Relaxed structures from a DFT study of Ru at the Σ9 (114)[1-10] symmetric tilt grain boundary in fcc Cu

They can include metastable forms and reference structures, such as a clean host or a free molecule. Learned potentials proposed many of the starting structures, and made any amorphous part.

A periodic cell (Cu215Ru), relaxed in r2SCAN with the first 32 atoms held:
216
Lattice="10.1135 0 0 5.0567 10.727 0 0 0 22.9923" pbc="T T T"
Cu 5.689 7.987 0.037
Cu 8.217 7.987 0.037
Cu 10.745 7.987 0.037
Cu 13.273 7.987 0.037
Cu 3.16 4.641 0.603
Cu 5.689 4.641 0.603
Cu 8.217 4.641 0.603
Cu 10.745 4.641 0.603
Cu 0.632 0.581 1.017
Cu 3.16 0.581 1.017
Cu 5.689 0.581 1.017
Cu 8.217 0.581 1.017
Cu 4.425 6.601 1.585
Cu 6.953 6.601 1.585
Cu 9.481 6.601 1.585
Cu 12.009 6.601 1.585
Cu 0.632 1.237 21.408
Cu 3.16 1.237 21.408
Cu 5.689 1.237 21.408
Cu 8.217 1.237 21.408
Cu 4.425 5.945 21.976
Cu 6.953 5.945 21.976
Cu 9.481 5.945 21.976
Cu 12.009 5.945 21.976
Cu 6.953 10.004 22.389
Cu 9.481 10.004 22.389
Cu 12.009 10.004 22.389
Cu 14.538 10.004 22.389
Cu 1.896 2.623 22.955
Cu 4.425 2.623 22.955
Cu 6.953 2.623 22.955
Cu 9.481 2.623 22.955
Cu 4.424 9.21 2.015
Cu 6.953 9.21 2.013
Cu 9.482 9.209 2.014
Cu 12.01 9.21 2.013
Cu 3.163 2.744 2.144
Cu 5.692 2.746 2.146
Cu 8.217 2.746 2.146
Cu 10.746 2.744 2.144
Cu 3.163 5.033 3.026
Cu 5.691 5.032 3.026
Cu 8.218 5.032 3.026
Cu 10.746 5.032 3.026
Cu 1.898 0.834 3.158
Cu 4.428 0.832 3.16
Cu 6.955 0.833 3.16
Cu 9.481 0.832 3.16
Cu 5.689 7.465 3.575
Cu 8.217 7.465 3.575
Cu 10.746 7.464 3.578
Cu 13.273 7.465 3.579
Cu 1.899 3.26 4.22
Cu 4.428 3.259 4.223
Cu 6.955 3.262 4.229
Cu 9.482 3.258 4.223
Cu 5.692 9.758 4.303
Cu 8.22 9.758 4.303
Cu 10.749 9.757 4.308
Cu 13.276 9.758 4.309
Cu 4.428 5.732 5.045
Cu 6.957 5.731 5.043
Cu 9.486 5.731 5.045
Cu 12.013 5.732 5.042
Cu 3.165 1.405 5.245
Cu 5.693 1.406 5.249
Cu 8.221 1.406 5.249
Cu 10.75 1.406 5.245
Cu 4.43 8.043 5.746
Cu 6.958 8.04 5.745
Cu 9.485 8.043 5.746
Cu 12.014 8.042 5.747
Cu 10.751 3.949 6.244
Cu 3.165 3.95 6.245
Cu 5.691 3.955 6.252
Cu 8.224 3.954 6.252
Cu 6.958 10.351 6.447
Cu 9.487 10.354 6.452
Cu 12.015 10.354 6.452
Cu 14.543 10.354 6.452
Cu 3.167 6.324 7.189
Cu 5.696 6.326 7.189
Cu 8.221 6.325 7.188
Cu 10.749 6.322 7.189
Cu 1.902 2.091 7.272
Cu 4.429 2.101 7.273
Cu 6.959 2.1 7.271
Cu 9.489 2.1 7.273
Cu 5.7 8.62 7.915
Cu 8.223 8.619 7.915
Cu 10.751 8.621 7.917
Cu 13.286 8.624 7.916
Cu 4.429 4.526 8.341
Cu 6.959 4.526 8.339
Cu 9.489 4.523 8.341
Cu 12.016 4.499 8.329
Cu 0.637 0.318 8.468
Cu 3.169 0.318 8.468
Cu 5.695 0.326 8.47
Cu 8.224 0.327 8.471
Cu 3.166 2.602 9.353
Cu 5.693 2.612 9.351
Cu 8.223 2.612 9.351
Cu 10.751 2.602 9.353
Cu 4.463 6.878 9.483
Cu 6.962 6.877 9.486
Cu 9.46 6.875 9.482
Ru 12.019 6.869 9.491
Cu 6.961 9.48 9.911
Cu 9.489 9.48 9.912
Cu 12.018 9.494 9.916
Cu 14.546 9.482 9.913
Cu 3.168 4.761 10.488
Cu 5.698 4.774 10.482
Cu 8.223 4.773 10.482
Cu 10.754 4.76 10.488
Cu 0.634 0.709 10.893
Cu 3.17 0.708 10.892
Cu 5.696 0.719 10.896
Cu 8.222 0.719 10.897
Cu 1.903 2.717 11.54
Cu 4.429 2.734 11.534
Cu 6.959 2.736 11.536
Cu 9.49 2.734 11.534
Cu 5.697 8.107 11.469
Cu 8.223 8.106 11.468
Cu 10.751 8.11 11.472
Cu 13.282 8.111 11.472
Cu 4.429 6.086 12.092
Cu 6.961 6.086 12.099
Cu 9.492 6.084 12.092
Cu 12.017 6.084 12.1
Cu 6.957 10.146 12.519
Cu 9.486 10.146 12.52
Cu 12.014 10.145 12.519
Cu 14.543 10.146 12.52
Cu 3.165 4.12 13.081
Cu 5.693 4.127 13.077
Cu 8.226 4.126 13.077
Cu 10.755 4.12 13.081
Cu 3.165 1.513 13.517
Cu 5.693 1.516 13.511
Cu 8.222 1.515 13.511
Cu 10.749 1.513 13.516
Cu 4.435 7.98 13.647
Cu 6.96 7.978 13.647
Cu 9.486 7.98 13.646
Cu 12.017 7.975 13.645
Cu 4.431 5.691 14.518
Cu 6.96 5.689 14.523
Cu 9.49 5.69 14.518
Cu 12.017 5.689 14.523
Cu 5.697 9.892 14.661
Cu 8.219 9.892 14.661
Cu 10.751 9.888 14.656
Cu 13.278 9.888 14.656
Cu 1.903 3.259 15.075
Cu 4.432 3.258 15.075
Cu 6.959 3.258 15.069
Cu 9.487 3.257 15.075
Cu 5.696 7.462 15.725
Cu 8.223 7.462 15.724
Cu 10.752 7.461 15.721
Cu 13.28 7.461 15.721
Cu 1.899 0.967 15.808
Cu 4.429 0.963 15.802
Cu 6.956 0.964 15.803
Cu 9.483 0.962 15.802
Cu 3.167 4.99 16.541
Cu 5.693 4.991 16.538
Cu 8.224 4.991 16.538
Cu 10.751 4.99 16.541
Cu 4.427 9.317 16.744
Cu 6.955 9.317 16.749
Cu 9.485 9.317 16.744
Cu 12.012 9.316 16.746
Cu 3.165 2.68 17.245
Cu 5.692 2.68 17.244
Cu 8.219 2.68 17.244
Cu 10.747 2.68 17.245
Cu 4.427 6.769 17.744
Cu 6.957 6.767 17.749
Cu 9.486 6.769 17.744
Cu 12.013 6.768 17.745
Cu 0.632 0.369 17.95
Cu 3.161 0.369 17.95
Cu 5.689 0.369 17.948
Cu 8.217 0.369 17.949
Cu 4.428 4.397 18.688
Cu 6.955 4.396 18.683
Cu 9.483 4.396 18.688
Cu 12.013 4.395 18.685
Cu 5.688 8.623 18.769
Cu 8.218 8.623 18.769
Cu 10.746 8.623 18.769
Cu 13.274 8.623 18.769
Cu 1.896 2.102 19.416
Cu 4.424 2.103 19.415
Cu 6.952 2.103 19.415
Cu 9.48 2.103 19.415
Cu 3.161 6.196 19.834
Cu 5.689 6.196 19.835
Cu 8.219 6.196 19.835
Cu 10.747 6.196 19.834
Cu 6.952 10.397 19.966
Cu 9.48 10.397 19.966
Cu 12.008 10.398 19.965
Cu 14.537 10.397 19.966
Cu 4.424 8.109 20.847
Cu 6.953 8.11 20.847
Cu 9.481 8.108 20.847
Cu 12.009 8.11 20.846
Cu 3.161 3.847 20.979
Cu 5.69 3.847 20.979
Cu 8.217 3.846 20.979
Cu 10.746 3.847 20.979

A periodic cell (Cu215Ru), relaxed in r2SCAN with the first 32 atoms held:
216
Lattice="10.1135 0 0 5.0567 10.727 0 0 0 22.9923" pbc="T T T"
Cu 5.689 7.987 0.037
Cu 8.217 7.987 0.037
Cu 10.745 7.987 0.037
Cu 13.273 7.987 0.037
Cu 3.16 4.641 0.603
Cu 5.689 4.641 0.603
Cu 8.217 4.641 0.603
Cu 10.745 4.641 0.603
Cu 0.632 0.581 1.017
Cu 3.16 0.581 1.017
Cu 5.689 0.581 1.017
Cu 8.217 0.581 1.017
Cu 4.425 6.601 1.585
Cu 6.953 6.601 1.585
Cu 9.481 6.601 1.585
Cu 12.009 6.601 1.585
Cu 0.632 1.237 21.408
Cu 3.16 1.237 21.408
Cu 5.689 1.237 21.408
Cu 8.217 1.237 21.408
Cu 4.425 5.945 21.976
Cu 6.953 5.945 21.976
Cu 9.481 5.945 21.976
Cu 12.009 5.945 21.976
Cu 6.953 10.004 22.389
Cu 9.481 10.004 22.389
Cu 12.009 10.004 22.389
Cu 14.538 10.004 22.389
Cu 1.896 2.623 22.955
Cu 4.425 2.623 22.955
Cu 6.953 2.623 22.955
Cu 9.481 2.623 22.955
Cu 4.426 9.211 2.01
Cu 6.953 9.211 2.011
Cu 9.482 9.211 2.016
Cu 12.009 9.212 2.017
Cu 3.165 2.745 2.145
Cu 5.691 2.746 2.144
Cu 8.216 2.745 2.145
Cu 10.748 2.745 2.143
Cu 3.165 5.033 3.025
Cu 5.691 5.035 3.029
Cu 8.216 5.032 3.025
Cu 10.748 5.034 3.019
Cu 1.897 0.834 3.159
Cu 4.427 0.834 3.162
Cu 6.953 0.834 3.162
Cu 9.483 0.835 3.159
Cu 5.69 7.468 3.579
Cu 8.216 7.466 3.575
Cu 10.746 7.468 3.571
Cu 13.277 7.467 3.574
Cu 1.899 3.261 4.218
Cu 4.428 3.261 4.226
Cu 6.954 3.262 4.226
Cu 9.484 3.261 4.218
Cu 5.692 9.76 4.306
Cu 8.218 9.762 4.304
Cu 10.748 9.76 4.308
Cu 13.279 9.762 4.304
Cu 4.426 5.738 5.045
Cu 6.958 5.737 5.045
Cu 9.485 5.724 5.034
Cu 12.014 5.727 5.035
Cu 3.163 1.41 5.248
Cu 8.221 1.411 5.247
Cu 10.749 1.407 5.248
Cu 5.692 1.408 5.25
Cu 9.477 8.037 5.734
Cu 12.022 8.04 5.733
Cu 4.431 8.047 5.751
Cu 6.955 8.047 5.75
Cu 10.75 3.929 6.241
Cu 3.162 3.959 6.248
Cu 5.692 3.962 6.249
Cu 8.223 3.957 6.248
Cu 6.955 10.357 6.453
Cu 9.482 10.359 6.454
Cu 12.017 10.362 6.454
Cu 14.544 10.358 6.453
Cu 3.159 6.336 7.192
Cu 5.694 6.335 7.191
Cu 8.227 6.332 7.191
Cu 10.749 6.267 7.156
Cu 1.904 2.094 7.277
Cu 4.429 2.106 7.274
Cu 6.957 2.107 7.274
Cu 9.482 2.094 7.277
Cu 5.695 8.626 7.927
Cu 8.195 8.627 7.929
Ru 10.753 8.602 7.928
Cu 13.309 8.631 7.93
Cu 4.427 4.535 8.335
Cu 6.96 4.533 8.336
Cu 9.485 4.515 8.338
Cu 12.016 4.516 8.338
Cu 0.637 0.324 8.476
Cu 3.163 0.329 8.477
Cu 8.224 0.332 8.479
Cu 5.692 0.355 8.49
Cu 3.168 2.616 9.355
Cu 5.692 2.633 9.356
Cu 8.218 2.617 9.356
Cu 10.75 2.611 9.354
Cu 4.431 6.882 9.486
Cu 6.957 6.881 9.485
Cu 9.484 6.867 9.484
Cu 12.019 6.869 9.485
Cu 6.956 9.493 9.928
Cu 9.477 9.505 9.941
Cu 12.025 9.507 9.943
Cu 14.547 9.495 9.929
Cu 3.167 4.784 10.481
Cu 5.695 4.795 10.479
Cu 8.223 4.784 10.481
Cu 10.753 4.779 10.481
Cu 0.637 0.727 10.903
Cu 3.16 0.731 10.909
Cu 5.693 0.73 10.908
Cu 8.227 0.732 10.911
Cu 1.9 2.749 11.535
Cu 4.429 2.746 11.537
Cu 6.957 2.746 11.537
Cu 9.487 2.749 11.535
Cu 5.694 8.091 11.466
Cu 8.222 8.093 11.466
Cu 10.751 8.093 11.461
Cu 13.28 8.094 11.467
Cu 4.426 6.08 12.106
Cu 6.963 6.08 12.106
Cu 9.488 6.076 12.105
Cu 12.015 6.077 12.105
Cu 6.958 10.133 12.512
Cu 9.481 10.144 12.52
Cu 12.017 10.143 12.521
Cu 14.54 10.133 12.512
Cu 3.166 4.119 13.092
Cu 5.693 4.128 13.084
Cu 8.222 4.118 13.092
Cu 10.751 4.123 13.092
Cu 3.161 1.516 13.518
Cu 5.692 1.514 13.512
Cu 8.223 1.515 13.517
Cu 10.749 1.509 13.505
Cu 6.959 7.975 13.65
Cu 9.49 7.976 13.643
Cu 12.013 7.977 13.643
Cu 4.431 7.976 13.65
Cu 4.431 5.689 14.53
Cu 6.959 5.688 14.53
Cu 9.486 5.69 14.529
Cu 12.016 5.69 14.529
Cu 5.693 9.891 14.653
Cu 8.22 9.889 14.662
Cu 10.749 9.89 14.658
Cu 13.278 9.89 14.661
Cu 1.899 3.256 15.081
Cu 4.433 3.256 15.079
Cu 6.955 3.256 15.078
Cu 9.488 3.256 15.08
Cu 5.694 7.462 15.727
Cu 8.224 7.465 15.723
Cu 10.75 7.462 15.726
Cu 13.277 7.465 15.723
Cu 1.897 0.963 15.806
Cu 4.427 0.963 15.805
Cu 6.955 0.963 15.804
Cu 9.485 0.963 15.805
Cu 3.164 4.989 16.544
Cu 5.693 4.99 16.546
Cu 8.223 4.989 16.544
Cu 10.75 4.992 16.546
Cu 4.429 9.318 16.747
Cu 6.953 9.318 16.747
Cu 9.483 9.317 16.746
Cu 12.011 9.318 16.745
Cu 3.163 2.679 17.246
Cu 5.691 2.679 17.25
Cu 8.219 2.679 17.246
Cu 10.747 2.68 17.25
Cu 4.425 6.769 17.746
Cu 6.957 6.769 17.746
Cu 9.483 6.769 17.749
Cu 12.013 6.769 17.748
Cu 3.16 0.369 17.95
Cu 5.689 0.369 17.95
Cu 8.217 0.368 17.949
Cu 0.631 0.37 17.953
Cu 4.426 4.396 18.689
Cu 6.955 4.396 18.689
Cu 9.483 4.396 18.69
Cu 12.012 4.396 18.69
Cu 5.688 8.622 18.771
Cu 8.216 8.624 18.769
Cu 10.745 8.623 18.768
Cu 13.274 8.624 18.768
Cu 1.897 2.103 19.418
Cu 4.423 2.103 19.417
Cu 6.952 2.102 19.416
Cu 9.479 2.103 19.418
Cu 3.161 6.196 19.837
Cu 5.689 6.198 19.832
Cu 8.218 6.196 19.837
Cu 10.746 6.197 19.835
Cu 6.951 10.397 19.966
Cu 9.481 10.397 19.966
Cu 12.008 10.398 19.966
Cu 14.536 10.397 19.966
Cu 4.423 8.11 20.848
Cu 6.953 8.109 20.848
Cu 9.481 8.109 20.846
Cu 12.008 8.11 20.846
Cu 3.161 3.848 20.982
Cu 5.689 3.846 20.978
Cu 8.217 3.847 20.982
Cu 10.746 3.847 20.98

A periodic cell (Cu215Ru), relaxed in r2SCAN with the first 32 atoms held:
216
Lattice="10.1135 0 0 5.0567 10.727 0 0 0 22.9923" pbc="T T T"
Cu 5.689 7.987 0.037
Cu 8.217 7.987 0.037
Cu 10.745 7.987 0.037
Cu 13.273 7.987 0.037
Cu 3.16 4.641 0.603
Cu 5.689 4.641 0.603
Cu 8.217 4.641 0.603
Cu 10.745 4.641 0.603
Cu 0.632 0.581 1.017
Cu 3.16 0.581 1.017
Cu 5.689 0.581 1.017
Cu 8.217 0.581 1.017
Cu 4.425 6.601 1.585
Cu 6.953 6.601 1.585
Cu 9.481 6.601 1.585
Cu 12.009 6.601 1.585
Cu 0.632 1.237 21.408
Cu 3.16 1.237 21.408
Cu 5.689 1.237 21.408
Cu 8.217 1.237 21.408
Cu 4.425 5.945 21.976
Cu 6.953 5.945 21.976
Cu 9.481 5.945 21.976
Cu 12.009 5.945 21.976
Cu 6.953 10.004 22.389
Cu 9.481 10.004 22.389
Cu 12.009 10.004 22.389
Cu 14.538 10.004 22.389
Cu 1.896 2.623 22.955
Cu 4.425 2.623 22.955
Cu 6.953 2.623 22.955
Cu 9.481 2.623 22.955
Cu 4.424 9.211 2.012
Cu 6.953 9.211 2.012
Cu 9.481 9.211 2.011
Cu 12.009 9.211 2.011
Cu 3.163 2.747 2.145
Cu 5.69 2.746 2.143
Cu 8.218 2.747 2.146
Cu 10.748 2.747 2.142
Cu 3.163 5.035 3.026
Cu 5.691 5.034 3.023
Cu 8.219 5.035 3.026
Cu 10.748 5.035 3.025
Cu 1.898 0.836 3.157
Cu 4.427 0.836 3.158
Cu 6.954 0.837 3.159
Cu 9.482 0.836 3.157
Cu 5.689 7.467 3.571
Cu 8.218 7.469 3.575
Cu 10.745 7.469 3.574
Cu 13.272 7.469 3.576
Cu 1.898 3.262 4.22
Cu 4.429 3.262 4.222
Cu 6.953 3.262 4.222
Cu 9.485 3.263 4.22
Cu 5.691 9.761 4.298
Cu 8.221 9.762 4.302
Cu 10.748 9.762 4.303
Cu 13.274 9.762 4.302
Cu 4.429 5.735 5.038
Cu 6.956 5.736 5.038
Cu 9.484 5.739 5.038
Cu 12.015 5.739 5.039
Cu 3.165 1.409 5.246
Cu 5.693 1.409 5.248
Cu 8.221 1.41 5.246
Cu 10.75 1.411 5.242
Cu 4.43 8.047 5.738
Cu 6.957 8.048 5.738
Cu 9.488 8.047 5.748
Cu 12.011 8.047 5.748
Cu 3.166 3.957 6.24
Cu 5.694 3.963 6.246
Cu 8.221 3.958 6.24
Cu 10.751 3.966 6.237
Cu 6.954 10.36 6.441
Cu 9.485 10.357 6.449
Cu 12.017 10.357 6.45
Cu 14.547 10.36 6.442
Cu 3.171 6.333 7.182
Cu 5.695 6.337 7.184
Cu 8.22 6.332 7.181
Cu 10.752 6.328 7.185
Cu 1.898 2.113 7.263
Cu 4.431 2.109 7.269
Cu 6.96 2.109 7.269
Cu 9.493 2.113 7.263
Cu 5.697 8.631 7.909
Cu 8.215 8.631 7.902
Cu 10.755 8.623 7.918
Cu 13.294 8.631 7.903
Cu 4.433 4.532 8.333
Cu 6.96 4.532 8.332
Cu 9.485 4.528 8.328
Cu 12.021 4.528 8.328
Cu 0.64 0.34 8.469
Cu 3.153 0.345 8.454
Cu 5.696 0.336 8.457
Cu 8.239 0.346 8.454
Cu 3.167 2.619 9.348
Cu 8.224 2.62 9.348
Cu 5.696 2.613 9.354
Cu 10.752 2.635 9.351
Cu 4.438 6.882 9.474
Cu 6.957 6.88 9.474
Cu 9.476 6.878 9.454
Cu 12.032 6.878 9.454
Cu 6.955 9.492 9.906
Cu 9.46 9.518 9.871
Cu 12.049 9.52 9.873
Cu 14.554 9.494 9.908
Cu 3.176 4.782 10.474
Cu 5.697 4.781 10.476
Cu 8.219 4.782 10.474
Cu 10.754 4.814 10.471
Cu 0.639 0.731 10.896
Cu 3.158 0.724 10.891
Cu 5.695 0.703 10.894
Cu 8.233 0.725 10.892
Ru 10.752 8.103 11.434
Cu 4.433 2.73 11.532
Cu 6.958 2.731 11.532
Cu 1.904 2.751 11.527
Cu 9.488 2.751 11.528
Cu 5.697 8.098 11.457
Cu 8.209 8.095 11.451
Cu 13.297 8.097 11.451
Cu 9.471 6.048 12.123
Cu 4.437 6.077 12.102
Cu 6.956 6.076 12.102
Cu 12.037 6.05 12.122
Cu 6.955 10.139 12.512
Cu 14.546 10.141 12.512
Cu 9.476 10.152 12.525
Cu 12.026 10.152 12.525
Cu 3.175 4.109 13.092
Cu 5.696 4.12 13.083
Cu 8.216 4.108 13.092
Cu 10.753 4.11 13.094
Cu 3.165 1.506 13.513
Cu 5.695 1.519 13.511
Cu 8.223 1.505 13.515
Cu 10.751 1.509 13.507
Cu 4.434 7.975 13.642
Cu 6.957 7.974 13.643
Cu 9.474 7.969 13.659
Cu 12.031 7.969 13.659
Cu 4.433 5.686 14.529
Cu 6.959 5.685 14.529
Cu 9.488 5.679 14.54
Cu 12.018 5.68 14.54
Cu 5.694 9.889 14.657
Cu 8.215 9.886 14.661
Cu 10.75 9.882 14.65
Cu 13.286 9.887 14.662
Cu 1.903 3.253 15.081
Cu 4.435 3.253 15.082
Cu 6.956 3.252 15.082
Cu 9.489 3.252 15.081
Cu 5.695 7.462 15.722
Cu 8.219 7.459 15.732
Cu 10.751 7.461 15.727
Cu 13.285 7.46 15.731
Cu 1.898 0.962 15.807
Cu 4.43 0.957 15.8
Cu 6.955 0.956 15.801
Cu 9.487 0.961 15.808
Cu 3.17 4.987 16.549
Cu 5.695 4.987 16.546
Cu 8.221 4.985 16.549
Cu 10.752 4.987 16.55
Cu 4.428 9.316 16.748
Cu 6.955 9.316 16.748
Cu 9.484 9.315 16.744
Cu 12.013 9.315 16.743
Cu 3.165 2.675 17.245
Cu 8.219 2.674 17.245
Cu 5.692 2.675 17.251
Cu 10.749 2.677 17.252
Cu 9.485 6.766 17.749
Cu 12.014 6.767 17.749
Cu 4.431 6.767 17.751
Cu 6.953 6.766 17.752
Cu 0.632 0.367 17.952
Cu 3.162 0.367 17.951
Cu 5.689 0.367 17.95
Cu 8.216 0.366 17.951
Cu 4.428 4.394 18.691
Cu 6.956 4.394 18.691
Cu 9.482 4.392 18.691
Cu 12.015 4.392 18.69
Cu 5.689 8.622 18.769
Cu 8.218 8.622 18.769
Cu 10.746 8.623 18.768
Cu 13.274 8.621 18.769
Cu 1.896 2.1 19.418
Cu 4.423 2.101 19.418
Cu 6.953 2.101 19.418
Cu 9.48 2.1 19.418
Cu 3.162 6.196 19.835
Cu 5.69 6.194 19.84
Cu 8.218 6.196 19.835
Cu 10.747 6.193 19.834
Cu 6.952 10.396 19.967
Cu 9.481 10.396 19.966
Cu 12.008 10.395 19.966
Cu 14.537 10.396 19.968
Cu 4.425 8.109 20.847
Cu 6.952 8.108 20.846
Cu 9.482 8.108 20.847
Cu 12.008 8.108 20.847
Cu 3.161 3.847 20.981
Cu 5.689 3.846 20.981
Cu 8.218 3.846 20.981
Cu 10.746 3.846 20.982

A periodic cell (Cu215Ru), relaxed in r2SCAN with the first 32 atoms held:
216
Lattice="10.1135 0 0 5.0567 10.727 0 0 0 22.9923" pbc="T T T"
Cu 5.689 7.987 0.037
Cu 8.217 7.987 0.037
Cu 10.745 7.987 0.037
Cu 13.273 7.987 0.037
Cu 3.16 4.641 0.603
Cu 5.689 4.641 0.603
Cu 8.217 4.641 0.603
Cu 10.745 4.641 0.603
Cu 0.632 0.581 1.017
Cu 3.16 0.581 1.017
Cu 5.689 0.581 1.017
Cu 8.217 0.581 1.017
Cu 4.425 6.601 1.585
Cu 6.953 6.601 1.585
Cu 9.481 6.601 1.585
Cu 12.009 6.601 1.585
Cu 0.632 1.237 21.408
Cu 3.16 1.237 21.408
Cu 5.689 1.237 21.408
Cu 8.217 1.237 21.408
Cu 4.425 5.945 21.976
Cu 6.953 5.945 21.976
Cu 9.481 5.945 21.976
Cu 12.009 5.945 21.976
Cu 6.953 10.004 22.389
Cu 9.481 10.004 22.389
Cu 12.009 10.004 22.389
Cu 14.538 10.004 22.389
Cu 1.896 2.623 22.955
Cu 4.425 2.623 22.955
Cu 6.953 2.623 22.955
Cu 9.481 2.623 22.955
Cu 4.425 9.21 2.014
Cu 6.954 9.21 2.014
Cu 9.481 9.21 2.012
Cu 12.01 9.21 2.012
Cu 3.161 2.746 2.144
Cu 5.69 2.745 2.139
Cu 8.219 2.745 2.145
Cu 10.747 2.744 2.145
Cu 3.159 5.034 3.027
Cu 5.69 5.033 3.024
Cu 8.219 5.033 3.027
Cu 10.746 5.033 3.026
Cu 1.899 0.831 3.158
Cu 4.428 0.834 3.159
Cu 6.952 0.834 3.159
Cu 9.481 0.831 3.158
Cu 5.688 7.465 3.576
Cu 8.218 7.466 3.576
Cu 10.745 7.465 3.576
Cu 13.272 7.467 3.576
Cu 1.898 3.257 4.221
Cu 4.429 3.258 4.217
Cu 6.952 3.257 4.217
Cu 9.482 3.257 4.221
Cu 5.692 9.758 4.303
Cu 8.224 9.757 4.307
Cu 10.749 9.758 4.305
Cu 13.273 9.758 4.307
Cu 4.427 5.732 5.039
Cu 6.956 5.732 5.039
Cu 9.484 5.732 5.045
Cu 12.011 5.732 5.045
Cu 3.168 1.404 5.245
Cu 8.217 1.404 5.245
Cu 10.75 1.404 5.242
Cu 5.693 1.407 5.253
Cu 4.428 8.042 5.743
Cu 6.957 8.042 5.743
Cu 9.488 8.041 5.751
Cu 12.011 8.041 5.751
Cu 8.217 3.949 6.236
Cu 3.168 3.95 6.236
Cu 5.693 3.952 6.244
Cu 10.749 3.951 6.238
Cu 6.962 10.351 6.445
Cu 14.54 10.352 6.445
Cu 9.488 10.353 6.454
Cu 12.013 10.354 6.454
Cu 3.169 6.328 7.185
Cu 5.694 6.324 7.183
Cu 8.219 6.327 7.185
Cu 10.75 6.326 7.195
Cu 1.903 2.093 7.263
Cu 4.428 2.103 7.276
Cu 6.96 2.102 7.276
Cu 9.486 2.091 7.263
Cu 5.697 8.615 7.909
Cu 8.225 8.622 7.916
Cu 10.754 8.621 7.922
Cu 13.283 8.623 7.915
Cu 4.432 4.527 8.333
Cu 6.956 4.527 8.332
Cu 9.478 4.509 8.312
Cu 12.024 4.512 8.312
Cu 0.639 0.309 8.456
Cu 3.166 0.333 8.47
Cu 5.695 0.33 8.471
Cu 8.224 0.331 8.47
Cu 10.75 2.577 9.336
Cu 3.163 2.622 9.358
Cu 5.694 2.616 9.354
Cu 8.224 2.62 9.358
Cu 4.441 6.888 9.481
Cu 6.954 6.887 9.481
Cu 9.478 6.878 9.475
Cu 12.028 6.88 9.475
Cu 6.964 9.483 9.905
Cu 9.49 9.485 9.911
Cu 12.016 9.486 9.911
Cu 14.542 9.482 9.905
Cu 3.191 4.798 10.479
Cu 5.696 4.781 10.479
Cu 8.2 4.795 10.479
Ru 10.753 4.778 10.502
Cu 0.637 0.701 10.885
Cu 3.17 0.714 10.894
Cu 5.693 0.719 10.893
Cu 8.218 0.713 10.894
Cu 1.898 2.716 11.547
Cu 4.428 2.736 11.534
Cu 6.96 2.734 11.534
Cu 9.492 2.714 11.547
Cu 5.696 8.122 11.47
Cu 8.22 8.117 11.469
Cu 10.752 8.091 11.461
Cu 13.284 8.117 11.47
Cu 4.444 6.096 12.1
Cu 6.947 6.096 12.1
Cu 9.452 6.111 12.14
Cu 12.051 6.109 12.142
Cu 9.49 10.141 12.515
Cu 12.008 10.14 12.515
Cu 6.957 10.159 12.523
Cu 14.543 10.158 12.523
Cu 3.167 4.125 13.078
Cu 5.696 4.127 13.077
Cu 8.223 4.124 13.076
Cu 10.751 4.134 13.09
Cu 3.168 1.514 13.51
Cu 5.693 1.521 13.511
Cu 8.219 1.512 13.511
Cu 10.749 1.521 13.526
Cu 4.428 7.986 13.647
Cu 6.964 7.986 13.647
Cu 9.489 7.996 13.664
Cu 12.016 7.995 13.665
Cu 4.43 5.694 14.521
Cu 6.963 5.694 14.52
Cu 9.488 5.694 14.541
Cu 12.017 5.695 14.542
Cu 5.693 9.892 14.662
Cu 8.221 9.902 14.664
Cu 10.75 9.907 14.661
Cu 13.278 9.9 14.664
Cu 1.904 3.262 15.081
Cu 4.428 3.264 15.069
Cu 6.963 3.263 15.068
Cu 9.486 3.262 15.08
Cu 5.695 7.465 15.723
Cu 8.222 7.465 15.73
Cu 10.75 7.472 15.736
Cu 13.281 7.465 15.73
Cu 1.897 0.97 15.809
Cu 4.426 0.973 15.807
Cu 6.955 0.973 15.807
Cu 9.485 0.969 15.809
Cu 3.171 4.991 16.546
Cu 5.695 4.996 16.539
Cu 8.219 4.991 16.547
Cu 10.751 4.991 16.546
Cu 4.426 9.319 16.747
Cu 6.956 9.32 16.747
Cu 9.482 9.326 16.748
Cu 12.012 9.325 16.748
Cu 5.691 2.687 17.24
Cu 3.164 2.682 17.25
Cu 8.219 2.682 17.25
Cu 10.748 2.683 17.253
Cu 4.428 6.771 17.748
Cu 6.955 6.771 17.749
Cu 9.483 6.768 17.751
Cu 12.013 6.769 17.75
Cu 0.631 0.369 17.95
Cu 3.159 0.374 17.953
Cu 5.688 0.376 17.952
Cu 8.217 0.373 17.952
Cu 4.428 4.398 18.689
Cu 6.954 4.398 18.69
Cu 9.483 4.397 18.69
Cu 12.014 4.397 18.689
Cu 5.688 8.624 18.769
Cu 8.217 8.625 18.769
Cu 10.745 8.624 18.768
Cu 13.273 8.625 18.769
Cu 1.896 2.104 19.419
Cu 4.426 2.106 19.419
Cu 6.95 2.106 19.418
Cu 9.481 2.103 19.419
Cu 3.162 6.198 19.837
Cu 5.689 6.197 19.835
Cu 8.217 6.198 19.837
Cu 10.746 6.196 19.836
Cu 6.951 10.398 19.966
Cu 9.479 10.398 19.966
Cu 12.007 10.398 19.966
Cu 14.536 10.398 19.966
Cu 4.423 8.11 20.847
Cu 6.951 8.11 20.847
Cu 9.48 8.11 20.847
Cu 12.008 8.11 20.847
Cu 3.161 3.848 20.98
Cu 5.691 3.848 20.986
Cu 8.219 3.848 20.979
Cu 10.747 3.848 20.981
